DFT results

crystal & symmetry & theory & remark & formation energy per atom [eV/atom] \\
\hline
Au2HgSiSe2Te2 & Fmm2 & PET-MAD-S 1.6 (machine-learned potential) & - & -0.1 \\
Al1 Rh1 Ti2 & P4/mmm, no. 123 & AM05 & - & -0.6 \\
Pt3Pd6TlCd2 & C2/m & PBEsol & - & -0.2 \\
Rh7 V1 & Fm$\bar{3}$m, no. 225 & PBEsol & - & -0.2 \\
As4 B3 Sb1 & P$\bar{4}$m2, no. 115 & r²SCAN & - & 0.1 \\
Cd1 Mg2 O3 & P$\bar{3}$m1, no. 164 & r²SCAN & - & -2.4 \\
Al3 Cu2 Mo1 & P4/mmm, no. 123 & PET-MAD-S 1.6 (machine-learned potential) & - & -0.2 \\
Cd1 La2 O6 V1 & R$\bar{3}$, no. 148 & HSE06 & - & -2.8 \\
Mn2AlSi & I4mm & HSE06 & - & 0.7 \\
Cd3 Hg1 Mg2 S3 Te3 & P31m, no. 157 & LDA & - & -0.6 \\
Ag1 Cu2 & Fd$\bar{3}$m, no. 227 & AM05+SOC & doubtful: it includes the strain energy of another functional's geometry & 0.1 \\
As1 Hf1 N1 & P4/nmm, no. 129 & HSE06 & - & -1.2 \\
BaIn4GeSi2 & P4/mmm & PET-OMat-S (machine-learned potential) & doubtful: it relaxed to a cell whose proportions differ from the given one's by over 8% & -0.1 \\
Cu2 Ga1 Ge1 La1 & I4mm, no. 107 & OFR2 & - & -0.6 \\
Al4 As6 B1 In1 & P3m1, no. 156 & r²SCAN & - & -0.4 \\
Cu1 La2 Zn1 & R3m, no. 160 & vdW-DF & - & -0.2 \\
Hf1 N1 Nb2 & P4/nmm, no. 129 & PBEsol & - & -0.9 \\
CdPb2Sn2Te5 & Imm2 & SevenNet-l3i5 (machine-learned potential) & - & -0.3 \\
Lu1 Os1 Si3 & I4mm, no. 107 & r²SCAN & - & -0.5 \\
La1 O4 W1 & Cmmm, no. 65 & TM & - & -2.5 \\
PbSi2Ge3 & Imm2 & r²SCAN & - & 0.1 \\
HfGa2 & P6/mmm & RPA@r²SCAN & - & -0.3 \\
SnCSi & P3m1 & LDA & - & 0.7 \\
BaAl2PbO6 & R-3 & MACE-MPA-0 (machine-learned potential) & - & -2.4 \\